Within HSE, a neutral Rh-on-Pd antisite in RhPd3 (Pm-3m) (32-atom cell) is found to have an electronic density of states near the Fermi level (within about 0.4 eV) of 1.070 states/eV per atom. ZrSc7Pt4Zn2 (R-3m) (far pair) was studied in HISS, where its electronic density of states near the Fermi level (within about 0.4 eV) equals 0.475 states/eV per atom.